Task: estimate the rev-vdW-DF2 result for the reaction AlCpCl* → AlCl* + (Cp)* on Al/Ni-terminated NiAl(110).
Answer: length of the breaking Al-C bond in the transition state 3.23 Å, absolute value of the transition-state imaginary frequency, frozen slab 87 cm^-1, net QTAIM charge on the adsorbate in the transition state -0.12 e and ZPE correction to Ea,fwd -0.05 eV

Q: What does rev-vdW-DF2 give for Al(C₂H₅)I₂(ads) → AlI₂(ads) + C₂H₅(ads) on Al-terminated theta-CuAl₂(001)?
A: The length of the breaking Al-C bond in the transition state is 2.54 Å, the absolute value of the transition-state imaginary frequency, frozen slab is 60 cm^-1, the net QTAIM charge on the adsorbate in the transition state is -0.69 e and the ZPE correction to Ea,fwd is -0.02 eV.